wurtzite AlN with Lu on 25% of the cation sites, stress-free, one quasi-random Al36Lu12N48 cell, single domain by r2SCAN meta-GGA (remark: the same calculation in r2SCAN+rVV10 missed its lab check) -> piezoelectric constant d33 11.9 pm/V, piezoelectric constant d31 -4.8 pm/V, piezoelectric constant d15 -3.1 pm/V, piezoelectric constant d33,f of a clamped film (along c) 7.43 pm/V